Simulation summary

MgV(CO3)2 (space group R-3) by HSE06 hybrid DFT → calculated band gap 4.0 eV
CsH3P2O6 (space group P-1) by HSE06 hybrid DFT → calculated band gap 7.3 eV